DFT results

- Ba2AgReO6 (space group I4/m): DFT-r2SCAN density 7.36 g/cm³, energy above competing phases -10 meV/atom, cohesive energy 5.33 eV/atom
- Sc9Sb3N8 (space group P-3m1, no. 164): DFT-r2SCAN volume 14.5 Å³/atom
- palladium dioxide (PdO2) (space group Pnnm, no. 58): r²SCAN+rVV10 density 6.91 g/cm³, energy above competing phases 29 meV/atom, cohesive energy 3.86 eV/atom; vs experimental value: PdO2 (rutile, P42/mnm): density = 7.44 g/cm³ (powder, pycnometric)
- CuSi2P3 (space group Cmc21, no. 36): HSE06+D3 computed band gap 1.45 eV
- samarium protactinium oxide (SmPaO4) (space group R-3m, no. 166): DFT-r2SCAN density 9.17 g/cm³, energy above competing phases -133 meV/atom
- Co2Al9 intermetallic (space group P21/c, no. 14), neutral cobalt vacancy: DFT-r2SCAN change of the net moment by a vacancy 0.00 μB
- yttrium tin germanide (YSn2Ge) (space group Cmcm, no. 63), (010)-oriented surface: DFT-r2SCAN work function 4.74 eV
- Hf17Ge18 (space group P21): DFT-r2SCAN bulk modulus 128 GPa